Calculated properties

When ZrCr4In8 [Fmm2] is calculated with GGA-PBE, the net magnetic moment is 0.00 μB/atom. We ran GGA-PBEsol on Ni6PtFe [Pmm2] (+2% isotropic strain within the (010) plane) and found that its net magnetic moment is 0.85 μB/atom. We ran DFT-LDA on NbRuSr2O6 [P4/mmm] (at a pressure of 4.5 GPa) (remark: doubtful) and found that its net magnetic moment is 0.07 μB/atom. We ran PBE+U on Cu5La3GdAs8 [Amm2] and found that its net magnetic moment is 0.41 μB/atom. When spinel CdCr2O4 [Fd-3m] is calculated with PBE+U, the net magnetic moment is 0.86 μB/atom. We ran DFT-LDA on HfCoSi [F-43m] (-2.25% biaxial strain in the (110) plane, other dimensions held) and found that its net magnetic moment is 0.14 μB/atom. When TiIrBr6 [C2] is calculated with GGA-PBEsol, the net magnetic moment is 0.12 μB/atom. When rutile vanadium dioxide [P4_2/mnm] is calculated with DFT-LDA, the net magnetic moment is 0.28 μB/atom. We ran GGA-PBE on AlTi2Co [R3m] (same cell size and shape as CoCu2Al) and found that its net magnetic moment is 0.03 μB/atom. We ran r²SCAN on iron selenide [R-3m] and found that its net magnetic moment is 0.00 μB/atom. When VInTe4 [P2/m] is calculated with r²SCAN, the net magnetic moment is 0.23 μB/atom. When RuZrCaSrO6 [Pmmm] is calculated with r²SCAN (remark: doubtful), the net magnetic moment is 0.20 μB/atom. We ran DFT-LDA on FeNi [Pmmn] (-2% isotropic strain within the (001) plane) and found that its net magnetic moment is 1.52 μB/atom. Measurements on unstrained Fe0.5Ni0.5 (alloy, Fm-3m) find a saturation moment per atom of 1.56 μB (single crystal, 300 K, disordered, volume magnetization). We ran HSE on NiWO4 [P2/c] (spins alternating (001) planes) and found that its net magnetic moment is 0.00 μB/atom. When SnGd2S5 [Pbam] is calculated with PBE+U, the net magnetic moment is 0.00 μB/atom. We ran PW91 on AlCuNi [F-43m] (same cell size and shape as PtCuAl) and found that its net magnetic moment is 0.00 μB/atom. We ran SCAN on VHfS4 [Pc] and found that its net magnetic moment is 0.17 μB/atom. We ran GGA-PBE on Sr3HfRuO7 [I4mm] (-0.8% biaxial strain in the (001) plane) (remark: doubtful) and found that its net magnetic moment is 0.17 μB/atom. When CoNaCs2F6 [Fm-3m] (-0.5% [111] uniaxial strain) is calculated with GGA-PBE, the net magnetic moment is 0.40 μB/atom. When CsCl-type MnHg [Pm-3m] is calculated with GGA-PBE (remark: not the ground state), the net magnetic moment is 1.90 μB/atom. We ran revPBE on NiCo2FeB4 [Pm] (-1.5% isotropic strain within the (100) plane) and found that its net magnetic moment is 0.04 μB/atom. When Mn3NiLi2O8 [R-3m] ((0001) biaxial strain, ε_∥ = +1%, ε_⊥ = 0) is calculated with GGA-PBE (remark: not the ground state), the net magnetic moment is 0.79 μB/atom. Measurements on unstrained LiNi0.5Mn1.5O4 (alloy, spinel) find a saturation moment per atom of 0.469 μB (4.2 K). We ran r²SCANh on MnSe2O6 [P2_1/c] (+1.5% [001] uniaxial strain) and found that its net magnetic moment is 0.33 μB/atom. When VInSi2O6 [C2/c] is calculated with PBE+U, the net magnetic moment is 0.20 μB/atom.